DFT results

We ran PET-OMat-S (machine-learned potential) on cubic perovskite SnMgO3 and found that its lowest optical phonon at the zone centre (negative if imaginary) is -251.1 cm⁻¹. We ran LDA on TaAlO4 [Cmmm, #65] and found that its lowest optical phonon at the zone centre (negative if imaginary) is 115.8 cm⁻¹.